DFT results

InAl3As4 in Cmmm | r2SCAN (remark: doubtful: it includes the strain energy of another functional's geometry) | energy relative to the ordered I4/mmm structure -13.70 meV/atom
Au2 Ni1 in Cmmm, Amm2 configuration | MACE-MPA-0 (machine-learned potential) | energy relative to the ordered I4/mmm structure 44.44 meV/atom
Y10CdAg in Pmmm | PET-MAD-S 1.6 (machine-learned potential) | energy relative to the ordered I4/mmm structure 0.162 meV/atom